Relaxed structures from a DFT study of Zr(N(CH3)2) adsorbed on Al-terminated D023-ZrAl3(110)

They can include metastable forms and reference structures, such as a clean host or a free molecule. Learned potentials proposed many of the starting structures, and made any amorphous part.

A slab (Al66C2H6NZr19), relaxed in rev-vdW-DF2 with the first 48 atoms held:
94
Lattice="12.1265 0 0 -0.2084 12.1247 0 0 0 27.5" pbc="T T F"
Al 6.063 0 6
Al 0.993 1.01 6
Al 8.05 2.021 6
Al 2.979 3.031 6
Al 10.036 4.042 6
Al 4.966 5.052 6
Al -0.104 6.062 6
Al 6.952 7.073 6
Al 1.882 8.083 6
Al 8.938 9.094 6
Al 3.869 10.104 6
Al 10.925 11.114 6
Al 3.529 0.505 7.417
Zr 10.662 1.439 7.417
Zr 5.437 2.602 7.417
Al 0.444 3.537 7.417
Al 7.502 4.546 7.417
Zr 2.508 5.481 7.417
Zr 9.41 6.644 7.417
Al 4.416 7.579 7.417
Al 11.474 8.588 7.417
Zr 6.481 9.523 7.417
Zr 1.256 10.685 7.417
Al 8.389 11.62 7.417
Al 6.063 0 8.834
Al 0.993 1.01 8.834
Al 8.05 2.021 8.834
Al 2.979 3.031 8.834
Al 10.036 4.042 8.834
Al 4.966 5.052 8.834
Al -0.104 6.062 8.834
Al 6.952 7.073 8.834
Al 1.882 8.083 8.834
Al 8.938 9.094 8.834
Al 3.869 10.104 8.834
Al 10.925 11.114 8.834
Zr 3.451 0.581 10.25
Al 10.584 1.516 10.25
Al 5.515 2.525 10.25
Zr 0.522 3.46 10.25
Zr 7.423 4.623 10.25
Al 2.43 5.558 10.25
Al 9.488 6.567 10.25
Zr 4.495 7.502 10.25
Zr 11.396 8.665 10.25
Al 6.403 9.599 10.25
Al 1.334 10.608 10.25
Zr 8.467 11.543 10.25
Al 8.046 2.015 11.579
Al 10.04 4.039 11.587
Al -0.101 6.059 11.588
Al 1.888 8.088 11.58
Al 3.871 10.09 11.635
Al 5.87 12.123 11.641
Al 1 1.022 11.724
Al 2.969 3.024 11.726
Al 4.977 5.056 11.72
Al 6.937 7.058 11.724
Al 8.953 9.11 11.724
Al 10.922 11.103 11.72
Al 3.534 0.506 13.017
Zr 6.479 9.524 13.046
Zr 10.667 1.441 13.058
Zr 5.435 2.584 13.086
Zr 2.507 5.476 13.061
Zr 9.42 6.634 13.053
Zr 1.278 10.693 13.092
Al 0.522 3.459 13.401
Al 7.427 4.612 13.43
Al 4.46 7.543 13.397
Al 11.408 8.662 13.431
Al 8.419 11.581 13.395
Al 8.066 2.032 14.225
Al 10.04 4.044 14.238
Al 12.019 6.058 14.239
Al 1.871 8.067 14.226
Al 3.87 10.101 14.348
Al 6.058 0.005 14.36
Al 4.952 5.096 14.549
Al 6.933 7.068 14.536
Al 8.942 9.114 14.534
Al 10.876 11.13 14.548
Al 0.98 1.005 14.667
Al 2.989 3.027 14.66
Zr 3.546 0.439 15.814
H 4.838 1.825 17.357
N 3.633 0.143 17.823
C 4.523 1.211 18.242
H 2.342 10.6 18.469
H 5.456 0.83 18.7
H 4.041 1.92 18.942
C 2.997 11.382 18.878
H 3.86 10.889 19.367
H 2.436 11.927 19.662

A slab (Al66C2H6NZr19), relaxed in rev-vdW-DF2 with the first 48 atoms held:
94
Lattice="12.1265 0 0 -0.2084 12.1247 0 0 0 27.5" pbc="T T F"
Al 6.063 0 6
Al 0.993 1.01 6
Al 8.05 2.021 6
Al 2.979 3.031 6
Al 10.036 4.042 6
Al 4.966 5.052 6
Al -0.104 6.062 6
Al 6.952 7.073 6
Al 1.882 8.083 6
Al 8.938 9.094 6
Al 3.869 10.104 6
Al 10.925 11.114 6
Al 3.529 0.505 7.417
Zr 10.662 1.439 7.417
Zr 5.437 2.602 7.417
Al 0.444 3.537 7.417
Al 7.502 4.546 7.417
Zr 2.508 5.481 7.417
Zr 9.41 6.644 7.417
Al 4.416 7.579 7.417
Al 11.474 8.588 7.417
Zr 6.481 9.523 7.417
Zr 1.256 10.685 7.417
Al 8.389 11.62 7.417
Al 6.063 0 8.834
Al 0.993 1.01 8.834
Al 8.05 2.021 8.834
Al 2.979 3.031 8.834
Al 10.036 4.042 8.834
Al 4.966 5.052 8.834
Al -0.104 6.062 8.834
Al 6.952 7.073 8.834
Al 1.882 8.083 8.834
Al 8.938 9.094 8.834
Al 3.869 10.104 8.834
Al 10.925 11.114 8.834
Zr 3.451 0.581 10.25
Al 10.584 1.516 10.25
Al 5.515 2.525 10.25
Zr 0.522 3.46 10.25
Zr 7.423 4.623 10.25
Al 2.43 5.558 10.25
Al 9.488 6.567 10.25
Zr 4.495 7.502 10.25
Zr 11.396 8.665 10.25
Al 6.403 9.599 10.25
Al 1.334 10.608 10.25
Zr 8.467 11.543 10.25
Al 6.05 0.002 11.635
Al 8.048 2.035 11.641
Al 10.03 4.037 11.579
Al 12.02 6.067 11.587
Al 1.879 8.087 11.588
Al 3.873 10.11 11.58
Al 0.997 1.022 11.72
Al 2.965 3.015 11.724
Al 4.982 5.067 11.724
Al 6.941 7.07 11.72
Al 8.95 9.1 11.724
Al 10.918 11.104 11.726
Zr 5.438 2.6 13.046
Al 8.391 11.625 13.017
Zr 10.644 1.437 13.086
Zr 2.499 5.491 13.052
Zr 9.412 6.649 13.058
Zr 6.488 9.545 13.092
Zr 1.251 10.684 13.06
Al 3.493 0.547 13.397
Al 0.511 3.464 13.431
Al 7.462 4.575 13.396
Al 4.492 7.514 13.431
Al 11.395 8.665 13.401
Al 10.047 4.058 14.225
Al -0.102 6.067 14.238
Al 1.877 8.08 14.238
Al 3.852 10.092 14.226
Al 6.06 0.001 14.349
Al 8.055 2.016 14.359
Al 1.038 0.997 14.549
Al 2.976 3.012 14.536
Al 4.986 5.056 14.534
Al 6.968 7.024 14.548
Al 8.934 9.081 14.666
Al 10.92 11.124 14.66
Zr 8.324 11.635 15.814
H 9.875 0.869 17.341
N 8.055 11.703 17.828
C 9.291 0.519 18.234
H 6.465 10.521 18.498
H 8.871 1.43 18.701
H 10.034 0.071 18.921
C 7.217 11.216 18.897
H 6.686 12.046 19.404
H 7.81 10.681 19.664

A slab (Al66C2H6NZr19), relaxed in rev-vdW-DF2 with the first 48 atoms held:
94
Lattice="12.1265 0 0 -0.2084 12.1247 0 0 0 27.5" pbc="T T F"
Al 6.063 0 6
Al 0.993 1.01 6
Al 8.05 2.021 6
Al 2.979 3.031 6
Al 10.036 4.042 6
Al 4.966 5.052 6
Al -0.104 6.062 6
Al 6.952 7.073 6
Al 1.882 8.083 6
Al 8.938 9.094 6
Al 3.869 10.104 6
Al 10.925 11.114 6
Al 3.529 0.505 7.417
Zr 10.662 1.439 7.417
Zr 5.437 2.602 7.417
Al 0.444 3.537 7.417
Al 7.502 4.546 7.417
Zr 2.508 5.481 7.417
Zr 9.41 6.644 7.417
Al 4.416 7.579 7.417
Al 11.474 8.588 7.417
Zr 6.481 9.523 7.417
Zr 1.256 10.685 7.417
Al 8.389 11.62 7.417
Al 6.063 0 8.834
Al 0.993 1.01 8.834
Al 8.05 2.021 8.834
Al 2.979 3.031 8.834
Al 10.036 4.042 8.834
Al 4.966 5.052 8.834
Al -0.104 6.062 8.834
Al 6.952 7.073 8.834
Al 1.882 8.083 8.834
Al 8.938 9.094 8.834
Al 3.869 10.104 8.834
Al 10.925 11.114 8.834
Zr 3.451 0.581 10.25
Al 10.584 1.516 10.25
Al 5.515 2.525 10.25
Zr 0.522 3.46 10.25
Zr 7.423 4.623 10.25
Al 2.43 5.558 10.25
Al 9.488 6.567 10.25
Zr 4.495 7.502 10.25
Zr 11.396 8.665 10.25
Al 6.403 9.599 10.25
Al 1.334 10.608 10.25
Zr 8.467 11.543 10.25
Al 6.069 0.004 11.579
Al 8.051 2.006 11.641
Al 10.05 4.04 11.635
Al 12.018 6.056 11.58
Al 1.885 8.08 11.588
Al 3.871 10.1 11.587
Al 1.008 1.026 11.724
Al 2.976 3.02 11.72
Al 4.973 5.062 11.726
Al 6.941 7.066 11.724
Al 8.95 9.097 11.72
Al 10.909 11.099 11.724
Zr 10.661 1.442 13.046
Al 7.5 4.541 13.017
Zr 5.456 2.605 13.086
Zr 2.514 5.482 13.06
Zr 9.402 6.621 13.092
Zr 6.479 9.518 13.058
Zr 1.266 10.675 13.052
Al 3.461 0.578 13.431
Al 0.48 3.495 13.397
Al 4.495 7.502 13.401
Al 11.399 8.652 13.431
Al 8.429 11.591 13.396
Al -0.087 6.074 14.225
Al 1.887 8.086 14.238
Al 3.866 10.1 14.238
Al 5.844 12.108 14.225
Al 10.04 4.041 14.35
Al 8.044 2.026 14.36
Al 0.997 1.03 14.536
Al 2.935 3.045 14.549
Al 8.922 9.142 14.548
Al 10.904 11.111 14.534
Al 4.971 5.043 14.661
Al 6.956 7.085 14.665
Zr 7.568 4.533 15.814
H 6.246 3.155 17.345
N 7.83 4.478 17.829
C 6.819 3.52 18.237
H 9.392 5.697 18.5
H 7.254 2.619 18.711
H 6.066 3.959 18.92
C 8.651 4.992 18.9
H 9.193 4.178 19.42
H 8.042 5.524 19.657

A slab (Al66C2H6NZr19), relaxed in rev-vdW-DF2 with the first 48 atoms held:
94
Lattice="12.1265 0 0 -0.2084 12.1247 0 0 0 27.5" pbc="T T F"
Al 6.063 0 6
Al 0.993 1.01 6
Al 8.05 2.021 6
Al 2.979 3.031 6
Al 10.036 4.042 6
Al 4.966 5.052 6
Al -0.104 6.062 6
Al 6.952 7.073 6
Al 1.882 8.083 6
Al 8.938 9.094 6
Al 3.869 10.104 6
Al 10.925 11.114 6
Al 3.529 0.505 7.417
Zr 10.662 1.439 7.417
Zr 5.437 2.602 7.417
Al 0.444 3.537 7.417
Al 7.502 4.546 7.417
Zr 2.508 5.481 7.417
Zr 9.41 6.644 7.417
Al 4.416 7.579 7.417
Al 11.474 8.588 7.417
Zr 6.481 9.523 7.417
Zr 1.256 10.685 7.417
Al 8.389 11.62 7.417
Al 6.063 0 8.834
Al 0.993 1.01 8.834
Al 8.05 2.021 8.834
Al 2.979 3.031 8.834
Al 10.036 4.042 8.834
Al 4.966 5.052 8.834
Al -0.104 6.062 8.834
Al 6.952 7.073 8.834
Al 1.882 8.083 8.834
Al 8.938 9.094 8.834
Al 3.869 10.104 8.834
Al 10.925 11.114 8.834
Zr 3.451 0.581 10.25
Al 10.584 1.516 10.25
Al 5.515 2.525 10.25
Zr 0.522 3.46 10.25
Zr 7.423 4.623 10.25
Al 2.43 5.558 10.25
Al 9.488 6.567 10.25
Zr 4.495 7.502 10.25
Zr 11.396 8.665 10.25
Al 6.403 9.599 10.25
Al 1.334 10.608 10.25
Zr 8.467 11.543 10.25
Al 8.045 2.015 11.579
Al 10.04 4.039 11.587
Al -0.101 6.059 11.588
Al 1.888 8.088 11.58
Al 3.871 10.09 11.633
Al 5.87 12.123 11.642
Al 0.999 1.022 11.723
Al 2.969 3.023 11.727
Al 4.977 5.055 11.72
Al 6.936 7.058 11.724
Al 8.953 9.11 11.724
Al 10.922 11.102 11.72
Al 3.534 0.506 13.017
Zr 6.479 9.523 13.046
Zr 10.666 1.441 13.057
Zr 5.435 2.584 13.087
Zr 2.507 5.475 13.061
Zr 9.42 6.634 13.053
Zr 1.278 10.693 13.092
Al 0.522 3.46 13.402
Al 7.427 4.613 13.431
Al 4.46 7.542 13.397
Al 11.408 8.662 13.431
Al 8.417 11.581 13.395
Al 8.066 2.032 14.225
Al 10.04 4.044 14.238
Al 12.019 6.057 14.239
Al 1.87 8.066 14.226
Al 3.87 10.099 14.345
Al 6.056 0.005 14.363
Al 4.951 5.096 14.55
Al 6.933 7.068 14.536
Al 8.942 9.114 14.534
Al 10.875 11.13 14.547
Al 0.977 1.006 14.664
Al 2.989 3.025 14.661
Zr 3.535 0.429 15.812
H 4.772 1.784 17.447
N 3.556 0.087 17.815
C 4.424 1.145 18.3
H 2.238 10.527 18.367
H 5.338 0.753 18.785
C 2.873 11.298 18.827
H 3.911 1.832 19
H 3.714 10.792 19.34
H 2.278 11.822 19.599

A slab (Al66C2H6NZr19), relaxed in rev-vdW-DF2 with the first 48 atoms held:
94
Lattice="12.1265 0 0 -0.2084 12.1247 0 0 0 27.5" pbc="T T F"
Al 6.063 0 6
Al 0.993 1.01 6
Al 8.05 2.021 6
Al 2.979 3.031 6
Al 10.036 4.042 6
Al 4.966 5.052 6
Al -0.104 6.062 6
Al 6.952 7.073 6
Al 1.882 8.083 6
Al 8.938 9.094 6
Al 3.869 10.104 6
Al 10.925 11.114 6
Al 3.529 0.505 7.417
Zr 10.662 1.439 7.417
Zr 5.437 2.602 7.417
Al 0.444 3.537 7.417
Al 7.502 4.546 7.417
Zr 2.508 5.481 7.417
Zr 9.41 6.644 7.417
Al 4.416 7.579 7.417
Al 11.474 8.588 7.417
Zr 6.481 9.523 7.417
Zr 1.256 10.685 7.417
Al 8.389 11.62 7.417
Al 6.063 0 8.834
Al 0.993 1.01 8.834
Al 8.05 2.021 8.834
Al 2.979 3.031 8.834
Al 10.036 4.042 8.834
Al 4.966 5.052 8.834
Al -0.104 6.062 8.834
Al 6.952 7.073 8.834
Al 1.882 8.083 8.834
Al 8.938 9.094 8.834
Al 3.869 10.104 8.834
Al 10.925 11.114 8.834
Zr 3.451 0.581 10.25
Al 10.584 1.516 10.25
Al 5.515 2.525 10.25
Zr 0.522 3.46 10.25
Zr 7.423 4.623 10.25
Al 2.43 5.558 10.25
Al 9.488 6.567 10.25
Zr 4.495 7.502 10.25
Zr 11.396 8.665 10.25
Al 6.403 9.599 10.25
Al 1.334 10.608 10.25
Zr 8.467 11.543 10.25
Al 6.069 0.004 11.579
Al 8.051 2.006 11.641
Al 10.05 4.04 11.636
Al 12.018 6.056 11.58
Al 1.885 8.08 11.588
Al 3.871 10.1 11.587
Al 1.008 1.026 11.724
Al 2.976 3.02 11.72
Al 4.973 5.062 11.726
Al 6.941 7.066 11.723
Al 8.95 9.097 11.72
Al 10.908 11.1 11.725
Zr 10.66 1.442 13.046
Al 7.5 4.541 13.017
Zr 5.455 2.605 13.086
Zr 2.513 5.482 13.06
Zr 9.402 6.621 13.092
Zr 6.479 9.518 13.058
Zr 1.265 10.675 13.052
Al 3.461 0.578 13.431
Al 0.479 3.495 13.398
Al 4.495 7.502 13.4
Al 11.398 8.653 13.431
Al 8.428 11.591 13.396
Al -0.088 6.074 14.226
Al 1.887 8.086 14.238
Al 3.866 10.1 14.238
Al 5.843 12.108 14.225
Al 8.043 2.026 14.361
Al 10.039 4.042 14.351
Al 0.997 1.03 14.536
Al 2.935 3.045 14.549
Al 8.922 9.142 14.548
Al 10.904 11.111 14.534
Al 4.97 5.044 14.659
Al 6.956 7.086 14.664
Zr 7.565 4.535 15.815
H 6.232 3.169 17.347
N 7.806 4.505 17.833
C 6.793 3.549 18.241
H 9.352 5.742 18.507
H 7.225 2.657 18.734
H 6.029 3.995 18.908
C 8.608 5.039 18.908
H 9.147 4.237 19.448
H 7.985 5.579 19.647
